First-principles data

Formula  Symmetry  Case  Functional  Remark  Result
monoclinic Zn3Hg2CdTe6  Cm  neutral v_Hg (site 2 of 2), supercell of 36 atoms  r²SCAN  -  theoretical widest gap near the Fermi level 0.880 eV; theoretical gap between filled and empty levels 0.000 eV
monoclinic InCuY4 (010)  P21/m  13.9 Å thick layer  LDA  -  density of states within about 0.2 eV of the Fermi level 1.237 states/eV per atom
tetragonal Au3Nb2 (110)  I4/mmm  6.1 Å thick layer  GGA-PBEsol  -  density of states within about 0.2 eV of the Fermi level 0.816 states/eV per atom
orthorhombic AgPt (010)  Pmmn  4.7 Å thick layer  GGA-PBEsol  -  mean distance to the nearest neighbour 2.710 Å; distance between the film's outermost nuclei 2.545 Å; shortest distance between two atoms 2.645 Å
tetragonal Co4ZrGe6  I-42m  -  GGA-PBEsol  -  volume 14.5 Å³/atom
Nb5Se4  I4/m  Y substituting for Nb (7-fold site), 1 in 15  optB88-vdW  -  density of states within about 0.4 eV of the Fermi level 0.542 states/eV per atom
tetragonal NiPdGe  P4/nmm  Mo_Ni, on 1 of 8 sublattice sites  r²SCAN  -  density of states within about 0.4 eV of the Fermi level 0.435 states/eV per atom
tetragonal ZnMn6GeN2  P4/mmm  Co_Zn, on 1 of 4 sublattice sites  HSE12s  -  net spin moment of the cell 100.2 μB; largest spin moment on one atom 3.923 μB
Co2Si  Pnma  (110) surface, 8.8 Å film  GGA-PBEsol  -  surface energy 2.88 J/m2
MoPd2  Cmcm  (100) surface, 4.1 Å film  r²SCAN  -  density of states within about 0.2 eV of the Fermi level 1.248 states/eV per atom
monoclinic GaAuAg2F6 (010)  C2/m  4.3 Å thick layer  HISS  -  electron affinity 3.54 eV
triclinic ReMg7C12  P1  middle one of the dopant pairs  MS1  doubtful: it includes the strain energy of another functional's geometry  interaction energy of the pair (negative for attraction) -0.802 eV
Mg3Ir2RhSn3  P-62m  neutral Mg-on-Sn antisite, 27-atom cell  optB88-vdW  -  density of states within about 0.4 eV of the Fermi level 0.444 states/eV per atom
tetragonal GaAg8  I4/mmm  -  r²SCAN  -  volume 17.1 Å³/atom
orthorhombic ordered In0.5Ga0.5Sb (110)  Pmc21  3.9 Å thick layer  SCAN+rVV10  -  ionization potential 5.03 eV
rhombohedral HgCd6S4Se3  R3m  -  HLE17  -  theoretical widest gap near the Fermi level 1.273 eV; theoretical gap between filled and empty levels 1.273 eV